First-principles data

| Compound | Symmetry | Case | Theory | Remark | E_f [eV] |
|---|---|---|---|---|---|
| BaMg4Pd | Pmma | neutral Pd vacancy, 24-atom cell, from the pure elements | r²SCAN | - | 2.1 |
| Co3CuAl4 | P4/mmm, tetragonal | neutral aluminum monovacancy (13-fold site), 32-atom cell, μi = μi(pure element) | PET-OMat-S (machine-learned potential) | - | 2.3 |
| ordered In0.25Al0.75N | Amm2, orthorhombic | neutral aluminum interstitial, 32-atom cell, μi = μi(pure element) | r²SCAN | - | 6.2 |
| WSTe | - | neutral tellurium-on-tungsten antisite defect (12-fold site) in a sheet, 36-atom cell, μi = μi(pure element) | GGA-PBEsol | doubtful: the cell isn't fully relaxed | 5.0 |
| Ba3Cu3Si2 | R-3m, rhombohedral | neutral copper-on-silicon antisite defect, 32-atom cell, μi = μi(pure element) | PET-MAD-S 1.6 (machine-learned potential) | - | 1.7 |
| Y2AuZn7 | P-4m2, tetragonal | neutral zinc-on-yttrium antisite defect, 30-atom cell, μi = μi(pure element) | HSE | doubtful: it includes the strain energy of another functional's geometry | 2.8 |
| Sn4Ge3Si5 | Pmm2, orthorhombic | neutral germanium-on-tin antisite defect (site 2 of 4), 24-atom cell, μi = μi(pure element) | BEEF-vdW | doubtful: it includes the strain energy of another functional's geometry | -0.4 |
| Y6PAs5 | C2/m, monoclinic | neutral arsenic monovacancy (site 2 of 3), 36-atom cell, μi = μi(pure element) | r²SCAN | - | 3.7 |
| NpAsS | P4/nmm, tetragonal | neutral arsenic interstitial, 24-atom cell, μi = μi(pure element) | r²SCAN | doubtful: it includes the strain energy of another functional's geometry | 3.6 |
| VNi14Ga | P4/mmm, tetragonal | neutral nickel monovacancy (site 5 of 5), 32-atom cell, μi = μi(pure element) | r2SCAN+rVV10 | doubtful: it includes the strain energy of another functional's geometry | 1.8 |
| Ca2AlNbO6 | P21/c, monoclinic | neutral oxygen monovacancy (site 1 of 3), 40-atom cell, μi = μi(pure element) | GGA-PBEsol | - | 6.5 |
| Ir2AuZn3 | Cmmm, orthorhombic | neutral iridium monovacancy, 24-atom cell, μi = μi(pure element) | HSE | doubtful: it includes the strain energy of another functional's geometry | 0.8 |
| SrMg5Zn2 | Immm | neutral Mg vacancy (10-fold site), 24-atom cell, from the pure elements | HSE | doubtful: it includes the strain energy of another functional's geometry | 1.0 |
| ZrPd5As | P4/mmm, tetragonal | neutral arsenic monovacancy, 28-atom cell, μi = μi(pure element) | r2SCAN+D3(BJ) | - | 1.4 |
| ordered ZnS0.125Se0.5Te0.375 | Pm, monoclinic | neutral tellurium monovacancy (site 2 of 3), 32-atom cell, μi = μi(pure element) | MACE-MPA-0+D3(BJ) (machine-learned potential) | - | 2.9 |
| ordered HfSnS3.5Se0.5 | P3m1, trigonal | neutral tin monovacancy (next to 3 S and 3 Se), 36-atom cell, μi = μi(pure element) | DFT-LDA | doubtful: it includes the strain energy of another functional's geometry | 3.0 |